At the PBEsol level, SrPbCu4O6 (C2/m) (-1.5% axial strain in the [100] direction) shows an energy relative to the unstrained cell of 1.951 meV/atom and a uniaxial stress, positive in tension of -3.059 GPa.
According to MACE-MPA-0 (machine-learned potential), SrCuMnGe2 (I-4m2) (+2% axial strain in the [001] direction) has an energy relative to the unstrained cell of 1.416 meV/atom and a uniaxial stress, positive in tension of 1.139 GPa.
According to optPBE-vdW, CdZnGe2As4 (I-4) (-0.8% axial strain in the [001] direction) has an energy relative to the unstrained cell of 0.260 meV/atom and a uniaxial stress, positive in tension of -0.392 GPa.
At the PET-OMAD-S (machine-learned potential) level, Y7Ir2Te2 (Imm2) (+1.5% biaxial strain in the (010) plane, other dimensions held) shows an energy relative to the unstrained cell of 5.454 meV/atom and a mean in-plane stress, positive in tension of 2.161 GPa.
At the PET-OMat-S (machine-learned potential) level, B19 TiAu martensite (-1.5% axial strain in the [010] direction) shows an energy relative to the unstrained cell of 0.609 meV/atom and a uniaxial stress, positive in tension of -0.758 GPa.
At the r²SCAN level, SnGe2SiSe8 (P-4) (+0.5% biaxial strain in the (100) plane) shows an energy relative to the unstrained cell of 0.194 meV/atom and a mean in-plane stress, positive in tension of 0.248 GPa.
At the r²SCAN level, RbScGaF7 (Amm2) (+2.4% [001] uniaxial strain, lateral dimensions fixed) shows an energy relative to the unstrained cell of 2.164 meV/atom and a uniaxial stress, positive in tension of 2.707 GPa.
At the EAM (force field) level, Cu3Mo13 (Amm2) (+2.25% [100]/[001] shear strain) shows an energy relative to the unstrained cell of 2.441 meV/atom and a shear stress of 2.278 GPa.
At the rVV10 level, MgZn2Cl6 (C2/m) (biaxially strained by -2.25% in the (001) plane, cell otherwise fixed) shows an energy relative to the unstrained cell of 5.549 meV/atom and a mean in-plane stress, positive in tension of -1.921 GPa.
According to PET-OMAD-S (machine-learned potential), Sn4Si3Ge (P3m1) (biaxial ε_∥ = +0.75%, (0001) plane) has an energy relative to the unstrained cell of 1.100 meV/atom and a mean in-plane stress, positive in tension of 0.850 GPa.
At the r²SCAN level, β-CuGaO2 (-2.4% [001] uniaxial strain, lateral dimensions fixed) shows an energy relative to the unstrained cell of 4.772 meV/atom and a uniaxial stress, positive in tension of -5.213 GPa.
At the r²SCAN level, Ga3In4As4Sb3 (R3m) (-1% biaxial strain in the (0001) plane) shows an energy relative to the unstrained cell of 2.186 meV/atom and a mean in-plane stress, positive in tension of -1.248 GPa.
At the PBEsol level, Cd2Sn2AsSb3 (C2) (biaxial ε_∥ = -2.25%, (100) plane) shows an energy relative to the unstrained cell of 5.881 meV/atom and a mean in-plane stress, positive in tension of -1.287 GPa.
According to MACE-MPA-0 (machine-learned potential), SrNiMnGe2 (I-4m2) (biaxial ε_∥ = -1%, (110) plane) has an energy relative to the unstrained cell of 1.499 meV/atom and a mean in-plane stress, positive in tension of -1.308 GPa.
At the PET-MAD-S 1.6 (machine-learned potential) level, Y4CNS2 (P2/m) (biaxial ε_∥ = -0.8%, (001) plane) shows an energy relative to the unstrained cell of 1.675 meV/atom and a mean in-plane stress, positive in tension of -1.843 GPa.
At the SevenNet-l3i5 (machine-learned potential) level, Sc2Fe2CoAl (C2/m) (biaxial ε_∥ = -2%, (100) plane) shows an energy relative to the unstrained cell of 5.597 meV/atom and a mean in-plane stress, positive in tension of -3.074 GPa.